ordered K0.5Li0.5Ta0.5Nb0.5O3 (No. 146) by DFT (PBE) (remark: doubtful: it includes the strain energy of another functional's geometry) -> enthalpy of mixing ΔH_mix from the R3 end members KLiTa2O6 and KLiNb2O6 -0.386 meV atom⁻¹